Compound & Space group & Theory & Formation energy from the elements [eV per atom] \\
\hline
ordered Mg0.2Hg0.8S & I-4m2 & DFT (PBE) & -0.41 \\